With r²SCAN, we obtain for a neutral vacancy on the Al sublattice (next to 8 Al and 4 Ta) in TiWTa₄Al₁₈ (Cmmm) (pure-element reservoirs, 48-atom supercell) (remark: doubtful: it includes the strain energy of another functional's geometry) an energy of formation of 2.59 eV.